According to r2SCAN meta-GGA, Cr1 Ga2 Sc6 (P-62m, No. 189) has a hyperbolic spectral bandwidth Δ(ħω) of 0.00 eV and a mean imaginary part of the interband dielectric function from 800 to 2500 nm of 27.
At the r2SCAN meta-GGA level, Al3 Rh1 Zr2 (R-3m, No. 166) shows a hyperbolic spectral bandwidth Δ(ħω) of 0.00 eV and a mean imaginary part of the interband dielectric function from 800 to 2500 nm of 41.
According to r2SCAN meta-GGA, Cu2 Mg1 Pd1 (P4/mmm, No. 123) has a hyperbolic spectral bandwidth Δ(ħω) of 0.00 eV and a mean imaginary part of the interband dielectric function from 800 to 2500 nm of 31.
According to r2SCAN meta-GGA, MgRhIn (P42/mmc) has a hyperbolic spectral bandwidth Δ(ħω) of 0.00 eV and a mean imaginary part of the interband dielectric function from 800 to 2500 nm of 6.2.